Computed values

| Crystal | Space group | Functional | Remark | Energy of mixing from Zr2TiN2 and Hf2TiN2 in the C2/m structure [meV/atom] |
|---|---|---|---|---|
| HfZr3Ti2N4 | Cm | r2SCAN-L | doubtful: it includes the strain energy of another functional's geometry | -1.123 |
| HfZrTiN2 | Cm | r2SCAN+rVV10 | doubtful: it includes the strain energy of another functional's geometry | 2.618 |